Compound & Space group & Case & Method & Remark & Formation energy per unit step length extrapolated to the non-interacting step limit from terrace widths between 6.3 and 14.7 Å [meV/Å] \\
\hline
ruthenium aluminide & Pm$\bar{3}$m, No. 221 & step along [001] on the (110) surface, unreconstructed, monatomic height & r2SCAN+rVV10 on rescaled PBEsol geometries & this method missed its lab check & -108.1 \\